Simulation summary

Calculations on substitutional gold adjacent to substitutional tellurium in diamond cubic elemental silicon (Fd-3m) (charge +1, spin 1, about C3v symmetry, nucleus: Te with 3 Si at 2.57 Å and 1 Au at 2.74 Å, part of the defect, 2.74 Å from the atom with the most spin) with PBEsol on HSE06 geometries (remark: the ground state is unsure; the isotropic part lacks core polarization; in a test radical the isotropic part was over 25% off the all-electron value) yield an isotropic ¹²⁵Te hyperfine coupling a of 46.9 MHz and an anisotropic ¹²⁵Te hyperfine constant b (A∥ = a + 2b) of 3.77 MHz.